Ga3LiAs2Se2 (P-4m2) by PBEsol -> single-crystal elastic constant C13 34.36 GPa, single-crystal elastic constant C33 67.62 GPa, single-crystal elastic constant C44 24.65 GPa, Poisson's ratio (Voigt–Reuss–Hill average) 0.281, vL (polycrystal) 4.213 km s⁻¹, aggregate shear-wave velocity VS 2.323 km s⁻¹
ScAgSiSe4 (I-4) by r2SCAN -> single-crystal elastic constant C13 24.51 GPa, single-crystal elastic constant C33 38.37 GPa, single-crystal elastic constant C44 13.11 GPa, Poisson's ratio (Voigt–Reuss–Hill average) 0.333, vL (polycrystal) 3.239 km s⁻¹, aggregate shear-wave velocity VS 1.620 km s⁻¹
Au2Ba (P6/mmm) by PBEsol -> single-crystal elastic constant C13 34.66 GPa, single-crystal elastic constant C33 50.27 GPa, single-crystal elastic constant C44 21.47 GPa, Poisson's ratio (Voigt–Reuss–Hill average) 0.348, vL (polycrystal) 2.678 km s⁻¹, aggregate shear-wave velocity VS 1.291 km s⁻¹
WLa2 (I4/mmm) by PBEsol -> single-crystal elastic constant C13 21.01 GPa, single-crystal elastic constant C33 31.14 GPa, single-crystal elastic constant C44 6.23 GPa, Poisson's ratio (Voigt–Reuss–Hill average) 0.394, vL (polycrystal) 2.156 km s⁻¹, aggregate shear-wave velocity VS 0.903 km s⁻¹
CuPt12Mn3 (P4/mmm) by r2SCAN -> single-crystal elastic constant C13 191.1 GPa, single-crystal elastic constant C33 314.5 GPa, single-crystal elastic constant C44 114.5 GPa, largest on-site spin moment 4.125 μ_B, Poisson's ratio (Voigt–Reuss–Hill average) 0.330, vL (polycrystal) 4.411 km s⁻¹
Ir2CoFe13 (P4/mmm) by PBEsol -> single-crystal elastic constant C13 162.1 GPa, single-crystal elastic constant C33 273.3 GPa, single-crystal elastic constant C44 127.9 GPa, largest on-site spin moment 2.543 μ_B, Poisson's ratio (Voigt–Reuss–Hill average) 0.295, vL (polycrystal) 5.640 km s⁻¹
RbCsBr2I4 (R-3m) by PBEsol -> single-crystal elastic constant C13 0.14 GPa, single-crystal elastic constant C33 30.30 GPa, single-crystal elastic constant C44 2.30 GPa, Poisson's ratio (Voigt–Reuss–Hill average) 0.319, vL (polycrystal) 1.770 km s⁻¹, aggregate shear-wave velocity VS 0.912 km s⁻¹
CdSrSSe (R3m) by r2SCAN -> single-crystal elastic constant C13 40.81 GPa, single-crystal elastic constant C33 90.58 GPa, single-crystal elastic constant C44 23.47 GPa, Poisson's ratio (Voigt–Reuss–Hill average) 0.341, vL (polycrystal) 4.129 km s⁻¹, aggregate shear-wave velocity VS 2.028 km s⁻¹
UAgAl (P63/mmc) by PBEsol -> single-crystal elastic constant C13 56.42 GPa, single-crystal elastic constant C33 186.5 GPa, single-crystal elastic constant C44 64.62 GPa, largest on-site spin moment 2.123 μ_B, Poisson's ratio (Voigt–Reuss–Hill average) 0.263, vL (polycrystal) 4.128 km s⁻¹
TaS (I41md) by PBEsol -> single-crystal elastic constant C13 155.9 GPa, single-crystal elastic constant C33 298.3 GPa, single-crystal elastic constant C44 109.2 GPa, Poisson's ratio (Voigt–Reuss–Hill average) 0.294, vL (polycrystal) 5.508 km s⁻¹, aggregate shear-wave velocity VS 2.976 km s⁻¹
Zn2Be2STe3 (R3m) by r2SCAN -> single-crystal elastic constant C13 30.18 GPa, single-crystal elastic constant C33 126.5 GPa, single-crystal elastic constant C44 30.28 GPa, Poisson's ratio (Voigt–Reuss–Hill average) 0.255, vL (polycrystal) 4.586 km s⁻¹, aggregate shear-wave velocity VS 2.629 km s⁻¹
YOI (R-3m) by r²SCAN+D3(BJ) -> single-crystal elastic constant C13 11.24 GPa, single-crystal elastic constant C33 44.47 GPa, single-crystal elastic constant C44 8.93 GPa, Poisson's ratio (Voigt–Reuss–Hill average) 0.270
V5CuFe4 (P4/mmm) by rVV10 -> single-crystal elastic constant C13 185.7 GPa, single-crystal elastic constant C33 251.6 GPa, single-crystal elastic constant C44 84.21 GPa, largest on-site spin moment 0.856 μ_B, magnetocrystalline anisotropy per atom (positive favours an easy axis over an easy plane) 0.004 meV/atom, magnetocrystalline anisotropy energy density (positive for an easy axis) 0.048 MJ/m³
AlCo5 (P4/mmm) by PBEsol -> single-crystal elastic constant C13 200.4 GPa, single-crystal elastic constant C33 249.3 GPa, single-crystal elastic constant C44 168.4 GPa, largest on-site spin moment 1.725 μ_B, Poisson's ratio (Voigt–Reuss–Hill average) 0.311, vL (polycrystal) 6.381 km s⁻¹
Pb2CdSnSe4 (R-3m) by r2SCAN -> single-crystal elastic constant C13 42.52 GPa, single-crystal elastic constant C33 82.02 GPa, single-crystal elastic constant C44 29.54 GPa, Poisson's ratio (Voigt–Reuss–Hill average) 0.314, vL (polycrystal) 3.460 km s⁻¹, aggregate shear-wave velocity VS 1.803 km s⁻¹
InB4N5 (I-4) by GFN1-xTB (tight binding) -> single-crystal elastic constant C13 186.5 GPa, single-crystal elastic constant C33 475.9 GPa, single-crystal elastic constant C44 202.9 GPa, Poisson's ratio (Voigt–Reuss–Hill average) 0.244, vL (polycrystal) 9.888 km s⁻¹, aggregate shear-wave velocity VS 5.752 km s⁻¹
Ir4MnGe6 (I-42m), same cell size and shape as MnCo4Ge6 by r2SCAN -> single-crystal elastic constant C13 280.8 GPa, single-crystal elastic constant C33 517.8 GPa, single-crystal elastic constant C44 98.10 GPa, largest on-site spin moment 4.274 μ_B, Poisson's ratio (Voigt–Reuss–Hill average) 0.381, vL (polycrystal) 6.111 km s⁻¹
CdCs4As2 (R-3m) by r2SCAN -> single-crystal elastic constant C13 6.23 GPa, single-crystal elastic constant C33 28.17 GPa, single-crystal elastic constant C44 3.31 GPa, Poisson's ratio (Voigt–Reuss–Hill average) 0.318, vL (polycrystal) 2.231 km s⁻¹, aggregate shear-wave velocity VS 1.153 km s⁻¹
Sc2TlRbTe4 (P-6m2) by GAM -> single-crystal elastic constant C13 16.15 GPa, single-crystal elastic constant C33 50.03 GPa, single-crystal elastic constant C44 13.68 GPa, Poisson's ratio (Voigt–Reuss–Hill average) 0.269, vL (polycrystal) 3.002 km s⁻¹, aggregate shear-wave velocity VS 1.688 km s⁻¹
SnFe2 (P-3m1) by HSE06 -> single-crystal elastic constant C13 48.44 GPa, single-crystal elastic constant C33 177.0 GPa, single-crystal elastic constant C44 27.46 GPa, largest on-site spin moment 3.051 μ_B, Poisson's ratio (Voigt–Reuss–Hill average) 0.335, vL (polycrystal) 4.282 km s⁻¹
SnCdK2Br6 (R3) by r2SCAN -> single-crystal elastic constant C13 19.32 GPa, single-crystal elastic constant C33 24.74 GPa, single-crystal elastic constant C44 8.39 GPa, Poisson's ratio (Voigt–Reuss–Hill average) 0.368, vL (polycrystal) 2.959 km s⁻¹, aggregate shear-wave velocity VS 1.353 km s⁻¹
MgScAg2 (P4/mmm) by r2SCAN -> single-crystal elastic constant C13 66.47 GPa, single-crystal elastic constant C33 99.79 GPa, single-crystal elastic constant C44 46.65 GPa, Poisson's ratio (Voigt–Reuss–Hill average) 0.320, vL (polycrystal) 4.339 km s⁻¹, aggregate shear-wave velocity VS 2.232 km s⁻¹
ordered Cd0.8Zn0.2S (I-4m2) by BEEF-vdW -> single-crystal elastic constant C13 46.42 GPa, single-crystal elastic constant C33 69.62 GPa, single-crystal elastic constant C44 25.06 GPa, median optical transition energy 5.528 eV, Poisson's ratio (Voigt–Reuss–Hill average) 0.347, vL (polycrystal) 4.183 km s⁻¹
Ta2Mn2CSi2 (I4/mmm) by PBEsol -> single-crystal elastic constant C13 95.68 GPa, single-crystal elastic constant C33 512.7 GPa, single-crystal elastic constant C44 92.42 GPa, largest on-site spin moment 0.572 μ_B, Poisson's ratio (Voigt–Reuss–Hill average) 0.277, vL (polycrystal) 6.205 km s⁻¹
Eu2Zn2GeSn (P-6m2) by r2SCAN (remark: doubtful: it relaxed to a cell whose proportions differ from the given one's by over 8%) -> single-crystal elastic constant C13 32.26 GPa, single-crystal elastic constant C33 49.08 GPa, single-crystal elastic constant C44 38.20 GPa, largest on-site spin moment 6.896 μ_B, Poisson's ratio (Voigt–Reuss–Hill average) 0.208, vL (polycrystal) 3.692 km s⁻¹
Rb2GeBr4 (I4/mmm) by r2SCAN -> single-crystal elastic constant C13 8.59 GPa, single-crystal elastic constant C33 35.29 GPa, single-crystal elastic constant C44 4.45 GPa, Poisson's ratio (Voigt–Reuss–Hill average) 0.306, vL (polycrystal) 2.841 km s⁻¹, aggregate shear-wave velocity VS 1.501 km s⁻¹
La2Mg (I4/mmm) by r2SCAN -> single-crystal elastic constant C13 22.07 GPa, single-crystal elastic constant C33 34.00 GPa, single-crystal elastic constant C44 23.10 GPa, Poisson's ratio (Voigt–Reuss–Hill average) 0.255, vL (polycrystal) 3.170 km s⁻¹, aggregate shear-wave velocity VS 1.817 km s⁻¹
TlHg2LiS4 (I-42m) by r2SCAN -> single-crystal elastic constant C13 40.28 GPa, single-crystal elastic constant C33 57.72 GPa, single-crystal elastic constant C44 22.48 GPa, Poisson's ratio (Voigt–Reuss–Hill average) 0.356, vL (polycrystal) 3.228 km s⁻¹, aggregate shear-wave velocity VS 1.525 km s⁻¹
ZnSc2GdN (P4/mmm) by r2SCAN -> single-crystal elastic constant C13 38.98 GPa, single-crystal elastic constant C33 212.0 GPa, single-crystal elastic constant C44 65.37 GPa, largest on-site spin moment 7.036 μ_B, Poisson's ratio (Voigt–Reuss–Hill average) 0.232, vL (polycrystal) 5.659 km s⁻¹
Ca4P2BrI (R-3m) by r2SCAN -> single-crystal elastic constant C13 19.35 GPa, single-crystal elastic constant C33 58.38 GPa, single-crystal elastic constant C44 20.11 GPa, Poisson's ratio (Voigt–Reuss–Hill average) 0.236, vL (polycrystal) 4.699 km s⁻¹, aggregate shear-wave velocity VS 2.763 km s⁻¹
Pt9FeMo2 (P4/mmm), same cell size and shape as Cr2FePt9 by r2SCAN -> single-crystal elastic constant C13 241.0 GPa, single-crystal elastic constant C33 387.4 GPa, single-crystal elastic constant C44 133.1 GPa, largest on-site spin moment 3.564 μ_B, Poisson's ratio (Voigt–Reuss–Hill average) 0.348, vL (polycrystal) 4.780 km s⁻¹
W2GaC (R3m), on the lattice of Nb2GaC by PBEsol -> single-crystal elastic constant C13 96.14 GPa, single-crystal elastic constant C33 243.2 GPa, single-crystal elastic constant C44 74.02 GPa, Poisson's ratio (Voigt–Reuss–Hill average) 0.268, vL (polycrystal) 4.281 km s⁻¹, aggregate shear-wave velocity VS 2.409 km s⁻¹